gas-phase DEA channel Co(CO)$_2$(NO)(OH$_2$) + e⁻ → Co(CO)$_2$(NO)⁻ + H$_2$O
functional: PBE0-D3(BJ)//ωB97X-D3(BJ)
remark: not checked against measurements
thermochemical onset at 0 K: -1.24 eV

AlMe3 adsorbed on 4H-SiC(0001), with one OH on each top Si atom, undissociated, 1.02 molecules/nm²
functional: ωB97M-V//r²SCAN+rVV10
remark: not checked against measurements; an idealized termination
ΔE$_{ads}$ relative to ½ Al2(CH3)6(g): -0.33 eV

amorphous Si3N4 with 4.3 NH2 and 4.3 NH per nm², bis(2,4-dimethylpentadienyl)ruthenium adsorbed on a full inhibitor layer of acetylacetone (enol) (bound by Hacac + NH2* → C5H7O2* + NH3; 3.4 per nm²), 1.16 nm² cell, gas at 10 Pa
functional: transition-state theory on HSE06-D3(BJ)//r²SCAN+rVV10
remark: not checked against measurements; one patch of a glass that a learned potential made; the slab has a lower form; with estimated vibrations
log10 of the equilibrium fractional coverage by the intact molecule at 250 °C, ignoring reactions: -9.0

free-standing SnO$_2$(100) (α-PbO$_2$-type parent phase, Pbcn, No. 60, thickness of 6 cation layers), planes indexed using lattice constants 4.7, 5.7, 5.2 Å, after adsorption of 2 HF on each face of the 30 Å² cell
functional: one-shot HSE06 on r²SCAN+rVV10 orbitals and geometries
remark: this method missed its lab check; sensitive to the arrangement of H; the k-mesh can miss a band edge
IE from the bulk valence band edge (two-face mean): 9.49 eV

gas-phase dissociation 4-ClC6H4NH2 → C6H6N (SMILES Nc1cc[c]cc1) + Cl, parent molecule: 4-chloroaniline
functional: B2GP-PLYP-D3(BJ)//ωB97X-D3(BJ)
remark: not checked against measurements
0 K bond dissociation energy: 4.18 eV

V_O defect in amorphous Ga-Zn oxide, Ga/Zn = 1/2, model 1 (156 atoms/cell), Fermi level at E$_C$, reservoir ½O$_2$
functional: r2SCAN
remark: a learned potential made the glass; not checked against measurements
E$_f$ at the most stable site (q = +2): 2.68 eV
E$_f$ at the most stable site (q = 0): 2.84 eV

an isolated pair of neutral Al and Co atoms, lowest electronic state found, relative to the separate atoms
functional: scalar-relativistic ωB97M-V
remark: not checked against measurements
interaction potential at an internuclear distance of 1.6 Å: 2.668 eV
interaction potential at an internuclear distance of 1.8 Å: 0.352 eV
interaction potential at an internuclear distance of 2 Å: -0.835 eV

substrate-free HfO$_2$ film 5 cation layers thick, cut parallel to the (201) plane of the antipolar Pbca crystal, clean slab, indexed to a 10.0 × 5.2 × 5.0 Å bulk cell
functional: PBEsol on r²SCAN+rVV10 geometries
remark: not checked against measurements; it may have no barrier to the lower form; only metastable
surface energy σ (mean of both faces): 1.61 J/m²
excess energy over the monoclinic bulk crystal (space group P21/c): 783.8 meV per cation
abs. face-to-face vacuum-level offset: 0.28 eV

cyclo[C(CHC)CHCHCHCHCH](ads) + O(ads) → cyclo[C(CHC)CHCCHCHCH](ads) + OH(ads) on Ru(10-11)
functional: harmonic transition-state theory on r²SCAN+rVV10//rev-vdW-DF2
remark: the same calculation in rev-vdW-DF2 missed its lab check on barriers; close to its periodic image, so may depend on the cell's size
log10(k$_f$/s⁻¹) at 200 °C, per site at unit coverages: -6.1
log10(k$_f$/s⁻¹) at 300 °C, per site at unit coverages: -2.7
log10(k$_f$/s⁻¹) at 400 °C, per site at unit coverages: -0.3
log10 of the reverse reaction rate per site in s⁻¹ at unit coverages and 300 °C: 3.3

the gas-phase reaction Al(N(CH3)2)Br2 → Al(N(CH3)2)Br + Br
functional: ωB97M(2)//PBE0-D3(BJ)
remark: not checked against measurements
298 K enthalpy of reaction: 424.5 kJ/mol

amorphous InGaZnO4 of low density (5.53 g/cm³), O atom (bonded to 2 In and 1 Ga; 2.39 Å from the defect) at an O vacancy (charge +2; the missing O was bonded to 1 In, 1 Ga and 1 Zn; nearest metals Ga at 2.0 Å, Zn at 2.1 Å, In at 2.3 Å, Ga at 2.6 Å and Ga at 3.3 Å)
functional: r2SCAN
remark: not checked against measurements; a learned potential made the glass; includes a lasting rearrangement of the glass; without the cell's charged background, about 0.2 eV higher per unit of positive charge; with the core hole its sign may differ
O 1s BE shift (initial state only) vs. mean O BE of the defect-free film: 0.58 eV
initial-state O 1s core-level shift (CLS) from the same atom's binding energy in the pristine structure: 0.08 eV

(111)-oriented TiN with O on every N site of the next growth layer and H attached to one of every three such O atoms, surface Ti atom (bonded to 3 O, and to 2 O of the adsorbate; 0.6 Å above the adsorbate-free surface's top heavy atom) beside reacted O2 (turned into HO2 (with H from the slab, on Ti)), surface concentration Γ = 1.08 nm⁻²
functional: r²SCAN ΔSCF on r²SCAN+rVV10 geometries
remark: its lab check passed, but had no case like this; an idealized termination; other products may be lower
Ti 2p3/2 chemical shift referenced to the substrate's own Ti 2p3/2 line: 1.24 eV
initial-state part of BE(Ti 2p3/2) − BE(substrate Ti 2p3/2): 1.05 eV
Ti 2p3/2 core-level shift from the substrate line (final-state part only): 0.19 eV

rhodium (Fm-3m), glide on (111) with slip vector 1/6[11-2], ε$_⊥$ = −3% (tension positive), energies as enthalpies at the resulting constant normal stress
functional: RPBE on r²SCAN geometries
remark: not checked against measurements
unstable stacking energy, atoms relaxed only perpendicular to the fault plane: 537 mJ/m²
generalised stacking fault energy at complete slip, with relaxation restricted to the normal direction: 180 mJ/m²

gas-phase reaction Ta(OtBu)5 + H2S → Ta(OtBu)4(SH) + tBuOH
functional: transition-state theory on ωB97M-V//PBE0-D3(BJ)
remark: not checked against measurements; the saddle lies below the separated products; the barrier from the reactants' complex may be much higher
log10 of the rate per molecule in s⁻¹ at a co-reactant partial pressure of 100 Pa and 200 °C: 0.3
log10 of the rate per molecule in s⁻¹ at a co-reactant partial pressure of 100 Pa and 300 °C: 0.5
log10 of the rate per molecule in s⁻¹ at a co-reactant partial pressure of 100 Pa and 400 °C: 0.7

intermediate species in Si–O bond rupture via H$_3$PO$_4$ attack on Si(OH)$_2$F-OSiH$_3$ (a molecular model of SiO$_2$) in aqueous medium, 3 further explicit waters, etchant at 1 mol/L, associative path; at this point: adduct
functional: ωB97M-V/SMD//B3LYP-D4
Wiberg bond index of the Si–O bond to the leaving group: 0.64
q$_{IAO}$(central Si): 1.92 e
IAO charge on the leaving O: -1.00 e

the gas-phase dissociative electron attachment e⁻ + TaH2Cl3 → TaHCl3 + H⁻
functional: PBE0-D3(BJ)//ωB97X-D3(BJ)
remark: not checked against measurements
thermochemical onset at 0 K: 1.91 eV

first intermediate in the aqueous cleavage of the Si-C bond of SiF3-CH3 (a cluster model of a low-k organosilicate) by HF2⁻, 6 further explicit waters, etchant at 1 mol/L, associative path; at this point: adduct
functional: B3LYP-D4/C-PCM
r(Si–C_leaving): 1.860 Å

aqueous cleavage of the Si-O bond of Si(OH)2-O in the ring Si(OH)2O(Si(OH)2O) (a cluster model of strained SiO2) by OH⁻, associative attack at 1 molar etchant, with 3 more water molecules included explicitly
functional: ωB97M-V/SMD//B3LYP-D4
remark: this method missed its lab check
effective activation Gibbs energy at 25 °C (maximum rise above the lowest preceding minimum, reactants included): 44.2 kJ/mol
per-bond log10 TST rate (rate in s⁻¹) for 1 M etchant at T = 25 °C: 5.0

amorphous SiO$_2$ capped with amorphous ZrO$_2$, Si atom (bonded to 4 O at 1.63 to 1.65 Å; 0.2 Å into the amorphous ZrO2 from the interface) in a stack
functional: HSE06
remark: one small model of the interface
IAO-derived net atomic charge q(Si) in the ground state: 1.75 e

gas-phase dissociative ionization e⁻ + BCl2(NMe2) → BCl2⁺ + NMe2 + 2 e⁻
functional: CCSD(T)//ωB97X-D3(BJ)
remark: not checked against measurements
thermochemical onset at 0 K: 12.74 eV

P21/c-phase HfO$_2$ with 12.5% of the cation sites taken by La and 6.25% of the anion sites taken by F, zero stress, one Hf$_{28}$La$_4$O$_{60}$F$_4$ special quasirandom structure (SQS)
functional: HSE06 on r²SCAN+rVV10 geometries
remark: not checked against measurements
calculated VBM–CBM gap (counting any defect levels): 5.94 eV

gaseous NbF5(PH3), name: pentafluoro(phosphine)niobium
functional: ωB97X-D3(BJ)
stockholder (Hirshfeld) charge on Nb: 1.00 e
Hirshfeld q$_{min}$(F): -0.26 e
most positive Hirshfeld charge on a single F atom: -0.22 e
Hirshfeld partial charge on the phosphine ligand: 0.27 e

copper dialuminide (I4/mcm), vacancy-assisted Mn migration, substitutional on the Al site, paired with V_Al
functional: PBEsol on r²SCAN geometries
remark: the same calculation in r2SCAN missed its lab check; an upper bound
diffusion activation energy at constant vacancy concentration: 0.62 eV

Sn(NMe2)4 adsorbed on Si(100)-(2×1), with one H on each dimer atom, coverage 0.85 per nm², reacted: split into SnC6H18N3 (on Si) and C2H6N (on Si), 1 Sn-N bond opened
functional: rev-vdW-DF2//r²SCAN+rVV10
remark: not checked against measurements; other products may be lower
reactive adsorption energy relative to the gas-phase molecule (negative = exothermic): -1.17 eV